Calculated properties

FeCoB8 (space group Fdd2) / r2SCAN / formation energy from the elements: -0.06 eV/atom
hexagonal B2La3Ni13 (space group P6/mmm, No. 191) / r2SCAN / formation energy from the elements: -0.33 eV/atom
α-Al2O3 / r2SCAN / formation energy from the elements: -3.33 eV/atom [experiment: formation enthalpy -1675.7 kJ/mol (rhombohedral, 298 K)]
tetragonal As2CsDy2Ge4Ru6 (space group I4/mmm, No. 139) / r2SCAN / formation energy from the elements: -0.65 eV/atom
La2IrTa3O12 (space group P-1) / r2SCANh / formation energy from the elements: -3.04 eV/atom
hexagonal Hf4N3Zn2 (space group P63/mmc, No. 194) / r2SCAN / formation energy from the elements: -1.26 eV/atom
Hf4MoC5 (space group C2/m) / r2SCAN / formation energy from the elements: -0.85 eV/atom
monoclinic Ga3LiMg3Te8 (space group Pc, No. 7) / r2SCAN / formation energy from the elements: -0.75 eV/atom
monoclinic B5Ba10CuN12 (space group C2/m, No. 12) / r2SCAN / formation energy from the elements: -1.07 eV/atom
tetragonal GeHfSe (space group I4/mmm, No. 139) / r2SCAN+rVV10 / formation energy from the elements: -1.00 eV/atom
tetragonal AsLuOZn (space group P4/nmm, No. 129) / HSE06 / formation energy from the elements: -1.88 eV/atom
Y2AlGe (space group P21/m) / r2SCAN / formation energy from the elements: -0.79 eV/atom
tetragonal CuErO2 (space group I41/amd, No. 141) / HSE06 / formation energy from the elements: -2.39 eV/atom
monoclinic B2BaFHO8Si2 (space group Cm, No. 8) / r2SCAN / formation energy from the elements: -2.80 eV/atom
trigonal C3Nb4Sn2 (space group P-3m1, No. 164) / r2SCAN / formation energy from the elements: -0.46 eV/atom
LiSb(PO4)2 (space group C2/m) / r2SCAN / formation energy from the elements: -2.13 eV/atom
monoclinic N8P4PbSn (space group Pc, No. 7) / r2SCAN+rVV10 / formation energy from the elements: -0.52 eV/atom
trigonal MgO6Ta2 (space group P321, No. 150) / r2SCAN / formation energy from the elements: -3.12 eV/atom
Sc3ZrAs4 (space group Pm-3m) / r2SCAN / formation energy from the elements: -1.53 eV/atom
monoclinic S18Ti17 (space group C2, No. 5) / r2SCAN / formation energy from the elements: -1.61 eV/atom
Na3H5Se4O16 (space group P-1) / r2SCAN / formation energy from the elements: -1.05 eV/atom
monoclinic GaIr2Pt4Th2 (space group C2/m, No. 12), no spin / r2SCAN / formation energy from the elements: -0.98 eV/atom
orthorhombic GeO5Sc2 (space group Cmcm, No. 63) / r2SCAN / formation energy from the elements: -3.04 eV/atom
rhombohedral BrITi (space group R3m, No. 160) / HSE06+D3 / formation energy from the elements: -1.19 eV/atom
Co2SiB2 (space group Immm) / r2SCAN / formation energy from the elements: -0.10 eV/atom
MgCu (space group P63/mmc) / r2SCAN / formation energy from the elements: -0.08 eV/atom
rhombohedral Al2CaO6Th (space group R32, No. 155) / r2SCAN / formation energy from the elements: -3.56 eV/atom
rhombohedral ClFGa2La5Ni2Si4 (space group R3m, No. 160) / r2SCAN+rVV10 / formation energy from the elements: -1.26 eV/atom
rhombohedral IrLa2 (space group R-3m, No. 166) / revTPSS / formation energy from the elements: -0.43 eV/atom
trigonal B18HRe12 (space group P31m, No. 157), no spin / r2SCAN / formation energy from the elements: -0.37 eV/atom
KNaZnSiSe4 (space group P4/nbm) / r2SCAN+rVV10 / formation energy from the elements: -0.98 eV/atom
MnFeOs2 (space group Cmcm) / r2SCAN / formation energy from the elements: 0.00 eV/atom